At the r²SCAN level, tetragonal TiNi4P2 (P4_2/mnm) shows a mean atomic volume of 12 Å^3/atom.
According to r2SCAN+U, Fe3GaO4F4 (P21/m) has a ΔEf of -2.2 eV per atom.
According to r2SCAN+rVV10, LaRhSe (P213) has a volumetric mass density of 7.82 g/cm^3, a decomposition energy ΔEd (compound minus competing phases) of 315 meV/atom and a crystal binding energy relative to isolated atoms of 5.49 eV per atom.
At the r2SCAN+U level, triclinic Ni3MoO6 (P-1) shows a ΔEf of -1.5 eV per atom.
According to r²SCAN, Y2BeO4 (Pnma) has a ΔEf of -3.6 eV per atom.
At the r²SCAN level, a monoclinic CuCoSe2(1 1 -2) slab (Cm) shows a specific surface energy of 0.5 J/m^2.
According to r²SCAN, monoclinic K4Ti5(CN2)10 (C2/m) (remark: the magnetic order is undecided) has a site magnetic moment (max.) of 0.60 μB, a magnetization of 0.09 T, a Fermi-level spin polarization magnitude of 100 % and an energy of the lowest non-ferromagnetic order relative to the ferromagnetic state of 0.0 meV per magnetic atom.
According to r2SCAN+U, VO2·H2O (C2/c) has a site magnetic moment (max.) of 1.50 μB, a magnetization of 0.00 T and an energy of the lowest non-ferromagnetic order relative to the ferromagnetic state of -2 meV per magnetic atom.
According to r²SCAN, rhombohedral BaTh3ON4 (R3m) has a ΔEf of -2.0 eV per atom.
At the r2SCAN+DMFT at 600 K with a fixed double counting, paramagnetic level, monoclinic Ti8C3N2 (C2/m) shows a DMFT gap in the paramagnetic phase of 0.0 eV and a m*/m_band (DMFT) of 1.15.
According to r²SCAN, Zn3GeO5 (P21) has a ΔEf of -1.7 eV per atom.
According to r²SCAN, triclinic ZrWMoO7 (P-1) has a total magnetic moment per atom of 0.0 μB per atom.
According to r²SCAN, monoclinic Nb3V2Ge (P2_1/m) has a volumetric mass density of 7.82 g/cm^3, a decomposition energy ΔEd (compound minus competing phases) of 39 meV/atom, a crystal binding energy relative to isolated atoms of 5.67 eV per atom and a density of states at the Fermi energy of 0.75 per eV per atom.
According to r²SCAN, tetragonal Ba3Fe4Zn2As4P2 (I4/mmm) has a total magnetic moment per atom of 0.0 μB per atom.
According to r2SCAN+rVV10, triclinic Ga2TaTe5 (P-1) has a ΔEf of -0.3 eV per atom.
According to r²SCAN, D03 FeCo3 has a mean atomic volume of 11 Å^3/atom.